DFT results

1. orthorhombic Sc$_4$As$_3$S (Cmmm), with the lattice vectors of Sc$_4$P$_3$S: DFT-r2SCAN average nearest-neighbor distance ⟨d$_{NN}$⟩ 2.641 Å, average As-site bond length (6 nearest neighbors) 2.648 Å
2. Nb5Se4 (I4/m), on the lattice of Hf5Se4: DFT-r2SCAN average nearest-neighbor distance ⟨d$_{NN}$⟩ 2.712 Å, Nb-site bond distance averaged over the first neighbor shell 3.056 Å
3. rhombohedral Pb$_3$Ge$_3$Si$_2$ (R3m), with the lattice vectors of Sn$_3$Ge$_3$Si$_2$: DFT-r2SCAN average nearest-neighbor distance ⟨d$_{NN}$⟩ 2.538 Å, average Pb-site bond length (4 nearest neighbors) 2.733 Å
4. ZnS (P3m1), -2.4% biaxial strain in the (11-20) plane, other dimensions held: DFT-r2SCAN average nearest-neighbor distance ⟨d$_{NN}$⟩ 2.291 Å, shortest center-to-vertex distance in the S coordination polyhedron 2.287 Å, maximum first-shell bond length around sulfur 2.302 Å